Within DFT (r2SCAN), CaGa7 [C2/m] is found to have a ħω_p of 5.91 eV, a Fermi velocity vF (rms) of 9.66 ×10⁵ m/s, a λ × ρ0 of 14.5 ×10⁻¹⁶ Ω m², an ωp,min of 5.07 eV, a max. plasma freq. of 7.19 eV and a resistivity–mean free path product along the best axis of 10.4 ×10⁻¹⁶ Ω m².
Within DFT (r2SCAN), Li3AmP2 [P-3m1] is found to have a ⟨V_Bader⟩(Li) of 3.5 Å3, a ⟨V_Bader⟩(Am) of 21.4 Å3 and a ⟨V_Bader⟩(P) of 34.1 Å3.
Sr2Pt4ZnSi3 [P-4m2] was studied in DFT (r2SCAN), where its CIELAB lightness L* equals 78, its CIELAB a* (+ red, − green) equals 2, its CIE b* equals 2 and its chroma in the CIE L*a*b* colour space equals 3.
Within r2SCAN+U+rVV10, Rb4Mn3SnCl12 [Im-3m] is found to have a total magnetic moment per atom of 0.00 μB per atom.
AgHg(BF4)F2 [P1] was studied in r2SCAN+rVV10, where its mh* (9° from c) equals 16 mₑ.
Within DFT (r2SCAN), DyNiGe2 [Immm] is found to have an average interband ε₂ between 800 and 2500 nm of 25.
Within DFT (r2SCAN), VNi2Al3 [P4/mmm] is found to have a total magnetic moment per atom of 0.00 μB per atom.
La3Se2S [P-3m1] was studied in r2SCAN+rVV10, where its ρλ along the worst axis equals 15.3 ×10⁻¹⁶ Ω m².
Ba4Pt3Cu [Pmm2] was studied in DFT (r2SCAN), where its spectral position of the reflectivity minimum equals 660 nm and its dip reflectance equals 38 %.
C3H8O6P2Zn [P2_1/c] was studied in r2SCAN+rVV10, where its ⟨V_Bader⟩(Zn) equals 10.7 Å3, its ⟨V_Bader⟩(H) equals 5.0 Å3, its ⟨V_Bader⟩(C) equals 9.9 Å3, its ⟨V_Bader⟩(P) equals 3.5 Å3 and its ⟨V_Bader⟩(O) equals 17.0 Å3.
Pd4AlSi [Pnma] was studied in DFT (r2SCAN), where its electric field gradient (EFG) Vzz at aluminum nuclei equals 0.94 ×10²¹ V/m², its Al quadrupolar asymmetry parameter ηQ equals 0.11, its magnitude of the Al quadrupole coupling constant equals 3.33 MHz, its highest pure quadrupole resonance frequency of aluminum equals 0.997 MHz, its electric field gradient (EFG) Vzz at silicon nuclei equals -2.03 ×10²¹ V/m² and its Si quadrupolar asymmetry parameter ηQ equals 0.88.
RbLiLaBr5 [C2/c] was studied in r2SCAN + SOC, where its hole-band spin splitting equals 0.00 meV, its α (VB spin splitting) equals 0.00 eV Å, its conduction-band spin splitting equals 0.00 meV and its linear spin-splitting coefficient of the conduction band equals 0.00 eV Å.